Simulation summary

Q: What does r2SCAN+rVV10 give for a neutral B atom on Ge's site in unpassivated, adsorbate-free Ge(001) surface, 2×1 (1.28 nm² cell)?
A: The mean length of the B atom's bonds to the host (in the top atomic layer) is 2.05 Å, the mean length of the B atom's bonds to the host (in the third atomic layer (between the dimer rows)) is 2.16 Å, the mean length of the B atom's bonds to the host (in the third atomic layer (under a dimer row)) is 2.12 Å, the mean length of the B atom's bonds to the host (in the fourth atomic layer (between the dimer rows)) is 2.16 Å, the mean length of the B atom's bonds to the host (in the fourth atomic layer (under a dimer row)) is 2.12 Å and the mean length of the B atom's bonds to the host (in the sixth atomic layer) is 2.14 Å.

Task: estimate the r2SCAN+rVV10 result for a neutral B atom on Ga's site in clean Ga-adatom GaN(000-1)-(2×2) surface (1.05 nm² cell).
Answer: mean length of the B atom's bonds to the host (in an adatom's place) 1.91 Å, mean length of the B atom's bonds to the host (in the second atomic layer) 1.66 Å, mean length of the B atom's bonds to the host (in the fourth atomic layer) 1.65 Å and mean length of the B atom's bonds to the host (in the sixth atomic layer) 1.66 Å

Task: estimate the r2SCAN+rVV10 result for a neutral B atom on Si's site in H-covered (0001) surface of 4H-SiC (0.98 nm² cell).
Answer: mean length of the B atom's bonds to the host (in the top atomic layer) 1.75 Å, mean length of the B atom's bonds to the host (in the third atomic layer) 1.75 Å, mean length of the B atom's bonds to the host (in the fifth atomic layer) 1.76 Å and mean length of the B atom's bonds to the host (in the top atomic layer, without that site's H) 1.63 Å